an As dangling bond (backed by two Ga) near the interface of Al2O3 on As-terminated GaAs(001), 0.7 Å into the GaAs from interface 1, the upper As-terminated (001) face of GaAs against Al2O3, total charge 0, reaction: As• + H2 → As-H + H by HSE06 + transition-state theory with a kT/h prefactor (remark: one path at one site in one model; a route with other bond changes is lower; the released atom ends up bonded, not free; not checked against measurements) -> log10 kf (kf in s⁻¹, ZPE-corrected) at 125 °C 7.6, log10 kf (kf in s⁻¹, ZPE-corrected) at 400 °C 10.0
regular Ga-O bond near the interface of amorphous Al2O3 on β-Ga2O3(-201), 1.8 Å into the β-Ga2O3 from interface 1, total charge 0, reaction: Ga-O + H2 → Ga-H + H-O by r2SCAN + transition-state theory with a kT/h prefactor (remark: one path at one site in one model; an end point may not be fully relaxed; the reactants have a lower arrangement; not checked against measurements) -> log10 kf (kf in s⁻¹, ZPE-corrected) at 125 °C -1.0, log10 kf (kf in s⁻¹, ZPE-corrected) at 400 °C 4.9
oxygen atom at a regular site near the amorphous SiO2/amorphous InGaZnO4 interface, structural model 2, 2.9 Å into the amorphous SiO2 from interface 1, total charge +1, reaction: O-H → H on another O, sought towards the channel's middle by HISS + transition-state theory with a kT/h prefactor (remark: one path at one site in one model; may include a change elsewhere in the stack; more than one step, with one saddle converged; not checked against measurements) -> log10 kf (kf in s⁻¹, ZPE-corrected) at 125 °C 4.2, log10 kf (kf in s⁻¹, ZPE-corrected) at 400 °C 8.0, log10 k_−1 (k_−1 in s⁻¹, reverse step, ZPE-corrected) at 125 °C -25.5, log10 k_−1 (k_−1 in s⁻¹, reverse step, ZPE-corrected) at 400 °C -9.6
oxygen vacancy (V_O) close to the interface between amorphous HfO2 and amorphous In3GaZn2O8, 6.3 Å into the amorphous In3GaZn2O8 from interface 2, total charge 0, reaction: the O vacancy + H2 → 2 H on its cations by r2SCAN+rVV10 + transition-state theory with a kT/h prefactor (remark: one path at one site in one model; may include a change elsewhere in the stack; not checked against measurements) -> log10 kf (kf in s⁻¹, ZPE-corrected) at 125 °C 5.0, log10 kf (kf in s⁻¹, ZPE-corrected) at 400 °C 8.5, log10 k_−1 (k_−1 in s⁻¹, reverse step, ZPE-corrected) at 125 °C 0.8, log10 k_−1 (k_−1 in s⁻¹, reverse step, ZPE-corrected) at 400 °C 6.0